First-principles data

Formula	Space group	Functional	Calculated band gap [eV]
PbSi4C5	R3m, #160	HISS	1.01
Sc4InN5	I4/m, #87	HSE	1.99